Crystal; Space group; System; Functional; Remark; Result
C3H9ClGe; P21/m; at 4 GPa; HSE06+D3; -; volume 8.7 Å³ per atom
WTiSe4; No. 65; -; PET-MAD-S 1.6 (machine-learned potential); without LO-TO splitting; top optical phonon 313 cm⁻¹
SnSiO4; No. 149; -3% (0001) biaxial strain; rigid-ion Morse (force field); -; volume 19.3 Å³ per atom
ScGaF6; No. 148; -; HSE; doubtful; hole mass (harmonic mean over directions) 3.480 m_e
BaSrMgS2I2; No. 65; -; PET-OMat-S (machine-learned potential); -; volume 31.4 Å³ per atom
BaMoS4; I41/a; +0.8% biaxial strain in the (001) plane; HSE; -; "calculated smallest direct gap 1.988 eV; energy relative to the unstrained cell 0.424 meV/atom; mean in-plane stress, positive in tension 0.352 GPa"
SrLaAu4Sn4; No. 99; -; r²SCAN; -; calculated band gap 0.00 eV
Zr2VS4Se2; P3m1; -; optPBE-vdW; -; "density of states within about 0.2 eV of the Fermi level 0.346 states/eV per atom; spin polarisation near the Fermi level -6.97 %; largest spin moment on one atom 1.007 μB"
Cd2Sn4Se5Te; No. 156; -; r²SCAN; -; volume 26.7 Å³ per atom
NaFeP; No. 129; pressure: 1.5 GPa; GGA-PBEsol; -; density of states within about 0.2 eV of the Fermi level 0.427 states/eV per atom
AgCuIn; No. 187; -; LAK; -; density of states within about 0.4 eV of the Fermi level 0.216 states/eV per atom
NpSbSe; No. 129; -; HSE; -; net moment 1.31 μB per atom
Ca2CrO3I; No. 129; -; DFT-LDA; -; lowest optical phonon at the zone centre (negative if imaginary) -53.44 cm⁻¹
Nb2MoAl; Pm-3m; -; HSE; doubtful: it includes the strain energy of another functional's geometry; energy of formation -0.20 eV per atom
C5H8NO3PSe; P21/c; -; r2SCAN+D3(BJ); -; volume 10.4 Å³ per atom
CdSnZn2Te4; No. 82; +0.75% (001) biaxial strain; GGA-PBEsol; -; "energy relative to the unstrained cell 0.349 meV/atom; mean in-plane stress, positive in tension 0.238 GPa"
Sr2Al2Te5; P-3m1; -; rev-vdW-DF2; doubtful: the gap is so narrow that the bands may be crossed or inverted; calculated smallest direct gap 0.110 eV
GeBiTe3; No. 148; cell parameters taken from GeSbTe3; HSE06+D3(BJ); -; calculated band gap 0.59 eV
MnRh2WO8; Cmmm; -3.6% biaxial strain in the (100) plane, other dimensions held; OFR2; -; "density of states within about 0.4 eV of the Fermi level 0.365 states/eV per atom; spin polarisation near the Fermi level 5.52 %; largest spin moment on one atom 2.500 μB"
In2AlP2As; P3m1; +0.8% biaxial strain in the (0001) plane; GFN1-xTB (tight binding); -; "energy relative to the unstrained cell 1.088 meV/atom; mean in-plane stress, positive in tension 0.865 GPa"
PdNi6Cu3Sn2; P-3m1; -; SOGGA; -; density of states within about 0.4 eV of the Fermi level 0.750 states/eV per atom
TiPd2O6; No. 162; -; r²SCAN; -; "shear modulus (Hill average) 111.8 GPa; Young's modulus (Hill average) 288.4 GPa; elastic constant C11 404.7 GPa; elastic constant C12 170.8 GPa; elastic constant C13 178.0 GPa"
Al2Ga2S5Se; No. 5; +0.75% (001) biaxial strain; HSE; -; "lattice constant a 10.77 Å; lattice constant b 6.159 Å; lattice constant c 6.663 Å; density 3.925 g/cm³; mean distance to the nearest neighbour 2.397 Å; shortest distance from Se to its first shell of neighbours 2.522 Å"
LaCrRh6; P4/mmm; -; r²SCAN; -; "density 10.97 g/cm³; mean distance to the nearest neighbour 2.644 Å; lattice constant a 3.915 Å; lattice constant c 7.983 Å; mean distance from the La site to its 12 nearest neighbours 2.924 Å"
Fe7Pd9; No. 139; (110) biaxial strain, ε∥ = +1%, ε⊥ = 0; HSE; not the ground state; calculated band gap 0.00 eV
Rh3Zn2Bi; No. 164; -; r²SCAN; -; energy of formation -0.25 eV per atom
Cu3AgCd2Si2O4Te4; No. 5; -; MACE-MPA-0 (machine-learned potential); doubtful: it relaxed to a cell whose proportions differ from the given one's by over 8%; energy of formation -0.74 eV per atom
Cu2FeSiSe4; No. 31; -; MACE-MPA-0 (machine-learned potential); not the ground state; "shear modulus (Hill average) 21.14 GPa; Young's modulus (Hill average) 56.77 GPa; Poisson's ratio (Hill average) 0.343; longitudinal speed of sound in a polycrystal 4.173 km/s; transverse speed of sound in a polycrystal 2.042 km/s; elastic Debye temperature 245.3 K"
Hf2N2Se; No. 194; -0.8% (0001) biaxial strain; mBJ; -; hole mass (harmonic mean over directions) 0.462 m_e
Cu5Ir; P4/mmm; -; r²SCAN; -; "density 11.69 g/cm³; mean distance to the nearest neighbour 2.531 Å; lattice constant a 2.617 Å; lattice constant c 10.58 Å; mean distance from the Cu site to its 12 nearest neighbours 2.566 Å"
rhombohedral samarium oxide fluoride; -; -; SOGGA; -; net moment 1.67 μB per atom
BaAg2AlSe4; No. 23; -; GGA-PBEsol; -; "lattice constant a 6.968 Å; lattice constant b 7.124 Å; lattice constant c 8.056 Å; density 5.780 g/cm³; mean distance to the nearest neighbour 2.547 Å"